Relaxed structures from a DFT study of interstitial O near the interface of amorphous HfO2 on amorphous InGa3Zn2O8

They can include metastable forms and reference structures, such as a clean host or a free molecule. Learned potentials proposed many of the starting structures, and made any amorphous part.

A periodic cell (Ga60Hf80In20O321Zn40, charge +1, net moment 1 μB), relaxed in HSE06:
521
Lattice="11 11 0 -11 11 0 0 0 25.96" pbc="T T T"
O -4.78 8.327 0.032
O 6.225 8.445 0.014
Ga 0.9 15.731 0.122
Ga 0.908 4.923 0.155
O 0.125 12.066 0.161
O 0.64 1.375 0.397
Ga -9.213 9.314 0.552
Ga 1.801 9.574 0.593
O -6.745 10.977 0.658
O 4.517 11.027 0.697
O 4.52 16.709 0.74
O 4.478 5.833 0.755
O 0.467 19.048 0.839
O -0.668 5.993 0.924
O -7.571 8.428 0.891
O 0.292 8.454 0.872
O 3.372 8.56 0.886
O -0.7 16.748 0.886
Zn -6.237 12.898 0.969
In -1.227 2.476 1.116
Zn 4.871 12.911 1.05
In -1.434 13.556 1.143
O -3.247 9.932 1.21
O 7.777 9.911 1.295
O 1.806 5.622 1.646
O 1.846 16.445 1.609
O -3.785 5.883 1.709
Zn 7.086 7.96 1.748
Zn -3.732 11.794 1.695
Zn 7.361 11.806 1.704
O -3.825 16.855 1.696
Zn -3.922 7.977 1.795
In -1.172 20.785 1.812
In -1.238 9.837 1.883
O -9.947 10.357 1.931
O 1.163 10.611 2.03
Ga -6.522 9.764 2.078
Ga 4.531 9.818 2.109
Ga -9.588 12.297 2.136
O -4.822 13.651 2.149
Zn -5.327 15.61 2.071
Zn 5.742 15.605 2.084
Ga 0.464 6.878 2.24
O -7.841 13.034 2.178
O 6.282 13.674 2.169
Ga 0.528 17.71 2.215
O 3.239 13.074 2.272
O 0.548 13.896 2.339
O 0.625 3.056 2.403
O -2.007 7.805 2.44
In 3.484 17.773 2.444
O -1.968 18.719 2.362
In 3.442 6.811 2.452
O -1.722 11.896 2.522
O 9.369 11.869 2.48
Ga 1.556 12.351 2.539
O -2.032 3.787 2.581
Ga -2.11 5.675 2.599
O -2.127 14.774 2.638
Zn 2.723 14.916 2.643
Ga -2.125 16.661 2.574
Zn 2.606 3.857 2.708
O -5.782 8.086 2.868
O 5.202 8.115 2.853
O -5.21 11.036 2.955
O 5.859 11.08 3.018
O 1.699 7.956 3.064
O 1.726 18.816 3.1
O 4.198 4.939 3.36
O 4.278 15.956 3.388
O -0.39 5.849 3.539
O -7.656 10.158 3.471
O 3.389 10.235 3.512
O -0.376 16.745 3.507
Zn -3.523 13.862 3.628
Zn 7.609 13.905 3.633
Ga -9.487 9.628 3.714
Zn -6.968 12.013 3.694
Ga 1.548 9.698 3.78
Zn 4.217 12.03 3.808
Ga 0.175 15.025 3.845
Ga 0.142 4.106 3.877
O -0.68 9.689 3.986
O -0.695 20.631 3.95
O -9.817 11.748 4.065
O 1.187 11.774 4.28
O -2.783 17.059 4.346
O -2.791 6.069 4.36
Ga 6.808 10.643 4.503
Ga -4.281 10.654 4.475
In 10.109 11.794 4.499
O 1.924 15.232 4.479
In -1.941 18.972 4.505
O 1.877 4.31 4.565
In -1.955 7.996 4.554
In -0.945 11.803 4.564
Ga -5.57 7.876 4.723
Ga 5.434 7.894 4.706
O -3.922 8.895 4.705
O 7.101 8.871 4.687
O 3.44 6.933 4.854
O 3.448 17.891 4.889
O -0.744 2.976 5.031
O -3.008 11.962 4.976
O 8.065 11.958 4.973
O -0.719 13.955 5.038
O -4.42 14.584 5.113
O 6.645 14.569 5.116
Ga 3.443 5.085 5.153
Ga 3.455 16.051 5.156
O -7.325 12.966 5.27
O 3.717 12.989 5.33
Ga -3.778 5.204 5.59
O 1.61 9.287 5.607
Ga -3.793 16.204 5.569
O 1.597 20.272 5.562
O -5.115 6.435 5.725
O 5.87 6.439 5.698
O -5.179 11.236 5.967
O 5.886 11.241 5.978
In -9.101 12.259 6.016
In 1.956 12.308 6.144
Ga 2.746 19.014 6.137
Ga 2.769 8.027 6.152
Zn -5.965 13.928 6.18
Zn 5.101 13.947 6.202
O -6.443 8.684 6.338
O 4.578 8.698 6.336
O -1.262 7.933 6.489
O -1.271 18.918 6.46
O -0.178 0.327 6.554
O -0.208 11.347 6.622
Zn 0.037 9.345 6.748
Zn 0.024 20.322 6.697
Ga -0.549 3.41 6.8
O 4.048 4.556 6.832
Ga -3.618 12.09 6.777
Ga 7.471 12.117 6.782
Ga -0.565 14.431 6.804
O 4.054 15.541 6.836
Ga -6.288 10.368 7.116
Ga 4.762 10.378 7.116
O 1.048 2.643 7.32
O -3.051 5.2 7.304
O -0.456 5.156 7.29
O -3.071 16.202 7.287
O -0.467 16.18 7.263
Zn -5.352 7.236 7.424
Zn 5.669 7.227 7.412
O -7.999 10.994 7.377
O 3.049 10.998 7.422
O 1.05 13.71 7.351
O -1.902 2.33 7.577
Ga -1.871 6.624 7.637
O -4.706 13.332 7.58
O 6.334 13.326 7.588
O -1.918 13.372 7.584
Ga -1.886 17.628 7.62
O 2.062 7.42 7.723
O 2.032 18.435 7.72
O -2.726 10.79 7.803
O 8.321 10.765 7.791
O -3.602 7.658 8.222
O 7.409 7.659 8.216
Ga 9.928 11.646 8.198
Ga -1.136 11.701 8.214
Zn 0.932 5.895 8.282
Zn 0.911 16.901 8.288
O -5.237 10.4 8.601
O 5.797 10.402 8.609
In -3.302 3.611 8.695
O 0.451 9.781 8.693
In -3.33 14.619 8.689
O 0.4 20.81 8.668
Ga 4.195 4.677 8.774
Ga 4.201 15.673 8.779
O -6.465 6.656 8.893
O 4.552 6.668 8.888
Ga -3.563 9.42 8.855
Ga 7.455 9.417 8.852
Ga -8.807 10.337 8.902
Ga 2.22 10.342 8.943
Zn 1.779 2.651 9.024
Zn 1.76 13.692 9.066
O -7.232 13.879 9.149
O -0.794 6.895 9.223
Zn 5.483 12.536 9.189
Zn -5.544 12.552 9.195
O 3.764 13.879 9.154
O -0.807 17.893 9.219
Ga 2.86 7.393 9.461
Ga 2.845 18.389 9.453
O 2.385 5.46 9.598
O -7.547 9.177 9.572
O 3.472 9.177 9.612
O -5.003 15.642 9.568
O 6.008 15.639 9.554
O 2.357 16.461 9.602
Ga -0.27 8.689 10.028
O -9.047 11.774 9.975
O 1.95 11.798 9.984
O -1.108 11.999 10.044
O 9.917 11.996 10.03
Ga -0.279 19.685 10.016
O -2.052 9.321 10.117
O 8.947 9.322 10.125
O -3.834 13.067 10.102
O 7.188 13.055 10.097
In -4.676 6.639 10.186
In 6.31 6.642 10.201
O -2.128 4.158 10.452
O -4.579 8.835 10.473
O 6.427 8.826 10.478
O -2.146 15.163 10.454
O 1.35 7.818 10.611
O 1.338 18.828 10.605
Ga -1.44 5.865 10.687
Ga -6.142 9.887 10.668
Ga 4.881 9.885 10.696
Ga -1.453 16.865 10.687
O 1.142 3.143 10.768
O -6.179 11.705 10.778
O 4.836 11.704 10.773
O 1.091 14.163 10.787
Ga -2.705 11.949 11.022
Ga 8.32 11.932 11.006
Zn -10.513 11.433 11.138
Zn 0.478 11.458 11.145
O -2.853 6.856 11.16
In -7.692 12.997 11.212
In 3.331 12.996 11.21
O -2.863 17.859 11.166
Ga 1.857 4.809 11.403
Ga 1.828 15.815 11.418
Zn -3.752 14.487 11.583
Zn 7.267 14.468 11.579
O 3.543 4.014 11.701
O -0.013 5.316 11.683
Ga -3.05 8.815 11.666
Ga 7.951 8.804 11.674
O 3.516 15.016 11.695
O -0.041 16.337 11.714
O 0.093 9.599 11.843
O 0.085 20.589 11.85
O -5.91 6.663 11.858
O 5.083 6.668 11.883
In -0.697 3.133 12.028
In -0.721 14.146 12.065
O -3.308 10.691 12.208
O 7.694 10.683 12.194
O -6.489 9.36 12.373
O 4.553 9.386 12.411
Ga 4.734 5.049 12.542
Ga 1.142 8.03 12.492
O -2.635 13.105 12.513
O 8.389 13.088 12.496
Ga 4.723 16.05 12.515
Ga 1.134 19.03 12.497
O 0.008 1.278 12.825
O 2.113 6.308 12.818
O 0.001 12.293 12.839
O 2.1 17.316 12.825
O 2.825 11.946 12.919
O -8.166 11.952 12.936
O -4.763 15.123 13.005
O 6.204 15.084 12.963
Zn -5.309 8.052 13.172
Zn 5.707 8.051 13.198
O 1.278 3.709 13.347
O -3.405 8.243 13.347
O -0.405 7.399 13.39
O 7.61 8.247 13.365
O 1.273 14.724 13.363
O -0.4 18.413 13.435
Zn -0.617 10.408 13.461
Zn 10.389 10.401 13.468
Zn -7.544 10.21 13.622
Zn 3.448 10.218 13.631
O -1.293 4.196 13.787
O -1.297 15.197 13.836
Hf 0.256 5.514 13.859
Hf 0.245 16.52 13.892
O 2.12 8.607 14.045
Hf 1.574 1.935 14.106
Hf -3.578 11.801 14.099
Hf 7.426 11.782 14.073
Hf 1.598 12.947 14.109
O 2.111 19.609 14.054
O 4.294 5.228 14.383
O 4.293 16.237 14.358
Zn -2.087 7.445 14.497
Zn -2.063 18.491 14.537
Hf 3.186 6.917 14.703
O -2.078 10.671 14.729
O 8.926 10.659 14.726
O -5.259 13.029 14.731
O 5.75 12.99 14.7
Hf 3.177 17.915 14.706
O -6.085 7.934 14.949
O 4.936 7.911 14.975
Hf 5.709 14.982 15.028
O 0.52 10.742 15.05
O -10.488 10.753 15.07
Hf -5.272 15.013 15.072
O -4.89 10.615 15.261
O 6.141 10.585 15.261
O 8.493 13.113 15.317
O 1.664 5.675 15.353
O -2.501 13.123 15.35
O 1.659 16.679 15.378
O -7.714 10.578 15.518
O 3.283 10.581 15.531
O -7.959 13.449 15.505
O 3.084 13.451 15.485
O -3.693 5.025 15.557
O -0.929 5.934 15.594
O -3.681 16.044 15.645
O -0.919 16.932 15.643
O 0.427 2.146 15.775
Hf -1.884 4.076 15.776
O 0.475 13.123 15.792
Hf -1.87 15.083 15.832
O -3.069 7.863 16.12
Hf -1.036 11.824 16.104
Hf 9.939 11.823 16.105
Hf 4.638 11.942 16.112
Hf -6.416 11.98 16.102
Hf -9.426 9.436 16.154
Hf 1.574 9.438 16.152
O -3.016 18.878 16.167
Hf -4.85 8.844 16.406
Hf 6.183 8.832 16.419
O 2.723 7.668 16.591
O 2.716 18.672 16.598
O 0 8.081 16.682
O -0.001 19.092 16.739
O -0.046 4.106 17.031
O 5.416 14.929 17.014
Hf 0.676 6.179 17.056
O -5.603 14.946 17.066
O -0.041 15.067 17.058
Hf 0.675 17.174 17.095
Hf 1.82 2.966 17.156
Hf 1.866 13.964 17.154
O -5.526 7.175 17.537
O -0.89 10.348 17.477
O 10.075 10.373 17.526
O 5.51 7.163 17.57
O -5.091 12.196 17.611
O 6.003 12.188 17.595
O -2.559 4.275 17.685
Hf -1.875 8.472 17.685
Hf -4.155 5.617 17.769
O -2.551 15.225 17.755
Hf -4.147 16.574 17.839
Hf -1.86 19.464 17.771
O -1.478 1.844 17.868
O 7.483 9.645 17.92
O -6.071 9.689 17.919
O -3.522 9.681 17.859
O 4.928 9.706 17.858
O -8.856 10.09 17.887
O 2.109 10.054 17.918
O -1.448 12.77 17.899
O 3.544 12.826 17.858
O -7.538 12.851 17.895
O 2.167 4.805 18.007
O 2.178 15.803 18.008
Hf -7.331 8.053 18.437
Hf 3.716 8.055 18.419
O 1.01 1.767 18.583
O -2.749 6.842 18.64
O 1.125 12.788 18.596
O -2.755 17.797 18.709
Hf -5.76 13.816 18.818
Hf 5.323 13.817 18.772
Hf -0.949 3.662 18.878
O -0.233 5.763 18.899
Hf -0.925 14.578 18.915
O -0.242 16.697 18.928
O 1.686 7.495 18.97
O 1.643 18.466 18.985
Hf -4.66 10.894 19.166
Hf 6.45 10.92 19.207
Hf 10.094 11.456 19.24
Hf -0.996 11.316 19.265
Hf -8.368 11.479 19.329
Hf 2.72 11.471 19.284
O 6.067 15.766 19.378
O -0.853 8.461 19.486
O -4.888 15.701 19.478
O -0.871 19.355 19.573
O 3.85 6.415 19.658
O 3.823 17.425 19.656
O -4.128 13.067 19.8
O 6.952 13.088 19.795
Hf 1.782 5.61 19.91
Hf 1.778 16.57 19.917
O -6.421 11.923 19.996
O 4.687 11.905 19.951
O -7.781 9.385 20.094
O 3.316 9.408 20.061
O -2.735 10.76 20.088
O 8.403 10.789 20.119
O -2.159 4.544 20.213
O -10.24 10.739 20.157
O 0.749 10.797 20.214
O 0.71 3.909 20.333
O 0.745 14.831 20.345
O -2.104 15.457 20.326
Hf -1.542 6.516 20.413
Hf 0.99 8.761 20.438
O -1.107 12.989 20.431
O -6.845 14.439 20.444
O 4.199 14.407 20.38
O -1.176 2.11 20.476
Hf -1.532 17.439 20.462
Hf 0.948 19.73 20.517
O -4.962 9.693 20.869
O 6.183 9.697 20.88
O 2.461 12.497 21.112
O -8.697 12.604 21.147
Hf 4.758 16.288 21.128
Hf 4.721 5.322 21.194
O 0.419 6.842 21.249
O -3.023 7.635 21.264
Hf 7.692 14.223 21.276
Hf -3.479 14.269 21.264
O 0.406 17.718 21.281
Hf 0.635 13.13 21.42
O -2.894 18.636 21.378
Hf 0.516 2.327 21.57
O 2.65 5.621 21.742
Hf -3.057 9.584 21.75
O 2.669 16.533 21.73
Hf 8.142 9.596 21.792
O -4.337 4.867 21.932
Hf -6.678 8.994 21.874
Hf 4.405 9.06 21.858
O -0.919 9.389 21.871
Hf 4.311 12.985 21.934
O -0.67 20.421 21.945
O -5.753 7.121 22.007
O 5.271 7.18 22.039
Hf -6.842 12.989 21.996
O -4.391 15.919 22.02
O 2.302 8.481 22.086
O 2.275 19.37 22.142
O -1.839 5.706 22.394
O -6.823 10.928 22.524
O 4.389 10.963 22.517
O 6.309 13.132 22.501
O -4.84 13.16 22.503
O -1.876 16.651 22.609
O 4.309 14.955 22.847
Hf -3.779 6.609 22.894
O -2.354 13.737 22.888
O -6.806 14.967 22.903
O -2.242 2.835 22.965
Hf 1.664 6.839 23.044
Hf -3.78 17.681 22.992
O 0.577 14.258 23.095
Hf 1.632 17.687 23.053
O 0.478 3.507 23.158
O 0.44 11.778 23.17
O 0.415 0.951 23.266
O -3.975 8.634 23.416
O 7.093 8.751 23.42
O -2.555 10.792 23.394
O 8.73 10.688 23.482
Hf -0.59 10.116 23.631
Hf -1.251 15.178 23.785
Hf -0.262 21.108 23.752
Hf -1.353 4.455 23.891
O 3.286 12.743 23.877
O -6.775 8.892 24.033
O 4.177 8.988 24.049
O -7.865 12.699 24.039
O 0.367 19.118 23.972
O 0.482 8.373 24.051
O 3.112 6.387 24.383
Hf -3.933 13.203 24.39
Hf 7.192 13.199 24.409
O 3.084 17.25 24.413
O -5.203 5.915 24.462
O 0.346 5.853 24.451
O 5.781 5.983 24.505
O 0.303 16.66 24.468
O -2.441 6.441 24.646
Hf -7.127 10.843 24.552
Hf 4.134 10.937 24.565
Hf 1.397 12.974 24.55
Hf 1.253 2.228 24.677
O -4.995 11.345 24.691
O 6.217 11.3 24.683
Hf 4.163 15.388 24.73
Hf 4.149 4.524 24.762
O -2.642 17.868 24.816
O -9.135 10.246 24.948
O -2.873 14.968 25.012
O -2.964 3.933 25.07
O -1.758 9.106 25.103
Hf -3.668 9.837 25.064
Hf 7.57 9.864 25.111
O 2.148 10.835 25.244
Hf -6.412 7.379 25.33
Hf -0.78 7.391 25.332
Hf 4.586 7.5 25.381
O 5.451 13.95 25.385
O -5.565 14.058 25.399
Hf -0.794 18.277 25.366
O 2.348 3.861 25.48
O -0.227 14.289 25.533
O 2.36 14.653 25.463
O -1.328 20.398 25.49
O -0.313 3.589 25.564
Zn -3.77 5.506 25.805
Zn -3.725 16.506 25.782
O -0.448 10.938 25.873
O 8.28 12.343 25.932
O -2.875 12.43 25.957
